Calculated properties

formula  symmetry  case  theory  result
La2SnO2S3  Pnma  (011) surface, La-terminated, with S beneath  r²SCAN  Δz of surface La (positive away from the slab center) -0.44 angstrom
intermetallic Ta2Ru  I4/mmm  (103) surface, Ta2Ru-terminated, with Ta2Ru beneath  r²SCAN  Δz of surface Ta (positive away from the slab center) 0.02 angstrom; Δz of surface Ru (positive away from the slab center) -0.21 angstrom
ordered CdSnSb1.5P0.5  C2  (100) surface, terminated by half a plane of Sb, with Sn beneath  r2SCAN+rVV10  Δz of surface Sb (positive away from the slab center) 0.11 angstrom
W2N (ditungsten nitride)  P63/mmc  (10-10) surface, W2N-terminated, with W2N beneath  r²SCAN  Δz of surface W (positive away from the slab center) -0.15 angstrom; Δz of surface N (positive away from the slab center) -0.13 angstrom
tetragonal tungsten trioxide  P4/ncc  (102) surface, O-terminated, with O and W beneath  r²SCAN  Δz of surface O (positive away from the slab center) 0.42 angstrom
banalsite (Na2BaAl4Si4O16)  Iba2  (100) surface, terminated by O (out of AlO3), with Si, AlO2 (out of AlO3) and 2 O beneath  r²SCAN  Δz of surface O (positive away from the slab center) -0.56 angstrom
barium iron nitride (Ba2Fe2N3)  Cmce  (010) surface, terminated by half a plane of N, with Ba beneath  r²SCAN  Δz of surface N (positive away from the slab center) -0.31 angstrom
MgP2O6 (magnesium metaphosphate)  C2/c  (110) surface, O-terminated, with P beneath  r²SCAN  Δz of surface O (positive away from the slab center) 0.01 angstrom